[r²SCAN molecular dynamics] (110) surface of tungsten, initially bare, with 28.3 hydrogen atoms added per square nanometer, recoil ejection of H from the surface, kick along the outward normal to the H atom, which has 1 H-W bond to the surface and is outermost, 0.85 nm² cell at 0 K, one trajectory after a recoil of 2.563 eV: E⊥(H) at t = 2.6 fs = 1.63 eV, E⊥(H) at t = 6.39 fs = 0.56 eV, E⊥(H) at t = 12.83 fs = 0.22 eV, E⊥(H) at t = 22.17 fs = 0.13 eV, E⊥(H) at t = 31.54 fs = 0.10 eV
[rev-vdW-DF2] cleavage of hydrogen from surface-bound CH3C(CH)OH, with CH3C(CH)O and H both staying adsorbed, on RuAl(100) terminated by aluminum: stretched O-H bond length in the TS geometry (bond breaking) = 1.22 angstrom, ν‡ (magnitude of the imaginary frequency, fixed slab) = 1164 cm-1, q_Bader(ads) at the TS = -1.29 e, ZPE correction to Ea,fwd = -0.16 eV
[RPBE-D3//r²SCAN+rVV10] SiH3(NiPr2) adsorbed on a free sheet of graphene, coverage 0.77 per nm², intact (remark: not checked against measurements): ΔE_ads (negative means binding) = -0.54 eV
[transition-state theory on optB88-vdW//r²SCAN+rVV10] bare TiN(100), reaction MoO2Cl2 → MoO2Cl2* (between the inhibitors) at a full inhibitor layer of butylamine (bound by BuNH2 → C4H10N* + ½ H2; 5.6 per nm²), 1.78 nm² cell, gas at 10 Pa (remark: not checked against measurements; from a constrained structure, not a true saddle; the top may be a constrained point on the way into the layer; with estimated vibrations): log₁₀ of the net reaction rate per surface site (s⁻¹) at 250 °C, side reactions ignored = -0.6, log₁₀ of the net reaction rate per surface site (s⁻¹) at 400 °C, side reactions ignored = -0.6, log₁₀ of the net reaction rate per surface site (s⁻¹) at 550 °C, side reactions ignored = -0.5
[optB88-vdW//rev-vdW-DF2] reaction C6H6* → CHCHCHCHCHCH* on Ni(111) (remark: the same calculation in rev-vdW-DF2 missed its lab check): barrier height from the adsorbed reactant to the transition state = 1.22 eV, energy of the activated complex relative to the reactant in the gas phase = -0.41 eV
[DD-r²SCAN] alpha-Al2O3 (#167), C_O–H_i complex, in its lowest form at each charge (remark: not checked against measurements): lowest principal value of the elastic dipole tensor for q = -1, EF = E_VBM (positive = expansive) = 7.1 eV, intermediate principal value of the elastic dipole tensor (positive = expansive) for charge state -1, Fermi level at the VBM = 16.1 eV, largest eigenvalue of the defect force-dipole tensor at charge -1, with the Fermi level at the valence band edge (positive when the defect expands the lattice) = 18.6 eV
[r2SCAN meta-GGA] amorphous InGaZnO4, In atom (bonded to 6 O at 2.09 to 2.29 Å), defect-free, quenched sample 2 (remark: such values missed their lab check, which had only other elements; a learned potential made the glass): ¹¹⁵In nuclear quadrupole coupling constant (C_Q) = 185 MHz, quadrupole asymmetry parameter η = 0.18
[r²SCAN+rVV10] hydroxylated m-ZrO2(-111) with 4.5 bridging OH/nm², reaction [C4H10O3P]H* + MoO2Cl2 → [C4H10O3P]MoO2Cl* + HCl at a full inhibitor layer of butylphosphonic acid (bound by BuPO3H2 + OH* → PC4H10O3* + H2O; 4.5 per nm²), 1.33 nm² cell (remark: not checked against measurements; a chelated product may be lower; the reference layer relaxed to a lower form; the separated products may be too high): reaction energy between isolated reactants and isolated products = 0.26 eV
[LAK + Landauer transport] grain-boundary F in bcc Mo (Σ5 (001) twist), interstitial, 2.01 solute atoms per nm² (remark: the same calculation in r2SCAN missed its lab check on pure metals' clean boundaries; may not be converged): impurity-induced excess boundary resistance (resistance × area) = 0.3 fΩ m², resistance–area product (RA) = 1.49 fΩ m², average reflection probability R = 64.0 %, areal Landauer conductance = 0.4305 ×10¹⁵ S/m²
[r²SCAN+rVV10//rev-vdW-DF2] SiH2OC(CH3)(CHC(CH3)(O))* → SiHOC(CH3)(CHC(CH3)(O))* + H* on Cu(111) (remark: the same calculation in rev-vdW-DF2 missed its lab check): barrier height from the adsorbed reactant to the transition state = 0.25 eV
[optB88-vdW//rev-vdW-DF2] CH3CH2CH2C adsorbed on Ir(211) (remark: the same calculation in rev-vdW-DF2 missed its lab check): formation energy relative to CH4(g) and H2(g) = 1.84 eV
[optB88-vdW//rev-vdW-DF2] the reaction COOH* → CO* + OH* on Al/Ni-terminated NiAl(110) (remark: not checked against measurements): ΔE of reaction with adsorbates at infinite separation = -0.68 eV